* exchange reaction HfH3Cl(g) + BH3(g) → HfH4(g) + BH2Cl(g): ωB97X-D3(BJ) reacting Hf-Cl bond length in reactant 1 2.32 Å, Mayer bond order of the reacting Hf-Cl bond in the first reactant 1.15, Hirshfeld charge q_Hf in reactant 1 0.72 e, B–H interatomic distance for the bond undergoing reaction in the second reactant 1.20 Å, Mayer bond order of the reacting B-H bond in the second reactant 0.98, net atomic charge of B in the second reactant from Hirshfeld analysis 0.18 e